Simulation summary

According to PBEsol, P_{i} diffusion in 4H-SiC (path: the lowest for long-range travel within one plane, charge +3) (remark: a rival form or path lies close; not checked against measurements) has a lowest principal component of the activation elastic dipole tensor, transition state minus the orientation average of the ground state (positive if the crystal expands) of -17.4 eV, a ΔP_2 (ΔP_1 ≤ ΔP_2 ≤ ΔP_3), principal values of the saddle-point elastic dipole minus the orientation-averaged ground-state dipole, positive = expansive of -16.5 eV and a largest principal value of the saddle-point elastic dipole tensor relative to the orientationally averaged ground-state dipole tensor (positive for lattice expansion) of -10.7 eV. According to RPBE//r2SCAN+rVV10, the etch step (*O)3Si(OH) + HF(g) + HF(g) → (*O)3SiF + HF(g) + H2O(g) (HF replacing OH, with a second HF as the proton's relay) on a-SiO2 slab carrying 1.4 free OH per nm² of surface (Si site with initial Si-O bond lengths of 1.62, 1.63, 1.65 and 1.66 Å, cleavage of the 1.62 Å bond, 1.45 nm² surface cell) (remark: not checked against measurements; one patch of a glass that a learned potential made; one site of one small amorphous model; the surface is metastable, as it has a lower form) has a total adsorption energy of the two co-adsorbed reactants (negative for exothermic adsorption) of -0.66 eV, a ΔE (separated reactants → separated products) of -0.43 eV, a ΔE (separated reactants → adsorbed products) of -0.49 eV and an energy to remove the two co-adsorbed product molecules to the gas phase of 0.06 eV. At the r²SCAN level, an O atom (bonded to 3 In and 1 Zn at 2.03 to 2.23 Å) in amorphous indium zinc oxide with an atomic In:Zn ratio of 1:1 (quenched sample no. 1, free of defects) (remark: such values missed their lab check; a learned potential made the glass) shows a ¹⁷O quadrupole coupling constant (C_Q) of 3.19 MHz and an electric field gradient asymmetry parameter of 0.48. At the harmonic transition-state theory on optB88-vdW//rev-vdW-DF2 level, the reaction Rh(C2H4)2(Cp)* + O* → Rh(C2H4)2* + cyclo[CH(O)CHCHCHCH]* on Rh(211) (remark: the same calculation in rev-vdW-DF2 missed its lab check on barriers; the barrier may be far too high, as the path may not begin at the reactant's lowest pose; only an estimate, as no saddle converged) shows a log10 k_fwd (s⁻¹ per site, unit coverages) at 200 °C of 5.7, a log10 k_fwd (s⁻¹ per site, unit coverages) at 300 °C of 7.1 and a log10 k_fwd (s⁻¹ per site, unit coverages) at 400 °C of 8.1. At the r²SCAN level, an O atom (bonded to 2 In and 1 Ga; 3.63 Å from the defect) at interstitial H (charge -1; as a hydroxyl; nearest metals In at 2.6 Å, In at 2.8 Å, In at 2.8 Å, In at 2.9 Å and Ga at 3.0 Å) in amorphous indium gallium oxide with an atomic In:Ga ratio of 3:1 (remark: such values missed their lab check; a learned potential made the glass; the structure isn't a minimum in HSE06; it may ionize in a larger cell; metals trap two of the electrons, and in HSE06 such forms are almost never as stable as charge +1; includes a lasting rearrangement of the glass) shows a ¹⁷O quadrupole coupling constant (C_Q) of 4.81 MHz and an electric field gradient asymmetry parameter of 0.60. At the PBE0-D3(BJ) level, the gas-phase reaction [ZnMe(OiPr)]2 → 2 ZnMe(OiPr) (remark: not checked against measurements) shows a dissociation enthalpy at 298 K of 149.0 kJ mol⁻¹ and a molar reaction entropy Δ_rS_m at 298 K and 1 bar of 184 J/(mol K). According to r2SCAN+rVV10, the etch step Cl2(g) → Cl (on 1 O) + Cl (on 1 Sn) (Cl2 breaking its Cl-Cl bond) on adsorbate-free rutile SnO2(110) (in-plane cell area of 1.29 nm²) (remark: sensitive to the slab's thickness) has a slab valence band maximum (VBM) including surface states, relative to vacuum, before reaction of -7.83 eV, a vacuum-referenced lowest unoccupied eigenvalue of the slab prior to the step of -6.43 eV and an outward dipole moment of the cell at the TS relative to the unreacted surface of 0.02 e Å. At the ωB97M-V//ωB97X-D3(BJ) level, the gas-phase dissociation AlHEt2⁺ → AlHEt⁺ + C2H5 (remark: not checked against measurements) shows an E_diss at 0 K of 1.20 eV. At the HSE06 on r2SCAN+rVV10 geometries level, polar orthorhombic (Pca21) Hf0.5Zr0.5O2 with Y on 6.25% of the cation sites and compensating vacancies on 1.56% of the O sites ((111) film at +2% biaxial strain, one quasi-random Hf15Zr15Y2O63 cell, lowest unconstrained path found for polarization reversal in 32 formula units) (remark: not checked against measurements) shows a polarization reversal barrier of 19.6 meV per formula unit. At the PBE0-D3(BJ)/SMD//B3LYP-D4 level, Ge–F bond cleavage in Ge(OH)3-F by H3PO4 in aqueous solution (1 M etchant, 3 more waters treated explicitly, associative channel) (remark: this method missed its lab check; the change with temperature is unreliable) shows a log10(k_Eyring/s⁻¹) per bond at 80 °C with 1 mol/L etchant of 6.3 and a log10(k_Eyring/s⁻¹) per bond at 160 °C with 1 mol/L etchant of 5.4. At the HISS level, Br on O's site in alpha-Al2O3 [R-3c] (net spin 2 μB at charge +3 and 1 μB at charge +2) (remark: one charge is never the lowest (negative U); the spin is unsure) shows a generalized coordinate change ΔQ, charge states +3/+2 of 2.19 amu^½ Å and a largest shift in atomic position between the relaxed +3 and +2 charge states of 0.21 angstrom. At the optB88-vdW//rev-vdW-DF2 level, the reaction Ta(CH3O)* → Ta* + CH3O* on Si-terminated TaSi2(10-12) (remark: the same calculation in rev-vdW-DF2 missed its lab check; the saddle has no imaginary mode on a rigid slab; the barrier may be too low, as DFT didn't follow the whole path) shows an activation barrier relative to the adsorbed reactant of 1.75 eV. According to r2SCAN+rVV10, tetragonal (P42/nmc) HfO2 with Al on 6.25% of the cation sites and V on 6.25% of the cation sites (stress-free, one quasi-random Hf28Al2V2O64 cell) (remark: the tetragonal cell is distorted, and is tetragonal only on average) has a density ρ of 9.749 g/cm3 and an effective polar phonon frequency of 250 cm⁻¹. At the r2SCAN+rVV10 level, a wurtzite-phase Al0.75Sc0.25N (0001) layer between two grounded Hf (0001) contacts (thickness: 8 cation planes, alloy ordering: zigzag chains of the minority cation, electrodes: hcp Hf strained to the film, domain state: single) (remark: not checked against measurements) shows a mean bulk cation–anion polar displacement along the out-of-plane direction of 0.55 angstrom. According to ωB97M-V//ωB97X-D3(BJ), the gas-phase dissociation AlMe(CF3)⁺ (rearranged) → AlMe⁺ + CF3 (remark: not checked against measurements) has an E_diss at 0 K of 3.83 eV. According to LAK on r2SCAN geometries, an O atom (bonded to 2 In and 1 Zn; 2.84 Å from the defect) at an O vacancy (charge +2; the missing O was bonded to 2 In and 2 Zn; nearest metals Zn at 1.9 Å, In at 2.2 Å, In at 2.3 Å, Zn at 2.6 Å and Ga at 3.2 Å) in amorphous In-Ga-Zn oxide (In:Ga:Zn = 5:1:6) (remark: such values missed their lab check; a learned potential made the glass) has a ¹⁷O quadrupole coupling constant (C_Q) of 4.34 MHz.